DFT results

| compound | symmetry | system | functional | result |
|---|---|---|---|---|
| WMo3C4 | Pmn21 | neutral Mo-on-W antisite, 32-atom cell | r2SCAN meta-GGA | electronic density of states near the Fermi level (within about 0.4 eV) 0.199 states/eV per atom |
| Ni6CuGe | P-6m2, #187 | - | rVV10 | electronic density of states near the Fermi level (within about 0.4 eV) 1.230 states/eV per atom; spin polarization near the Fermi level -27.68 %; maximum atom-resolved spin moment 0.287 Bohr magnetons |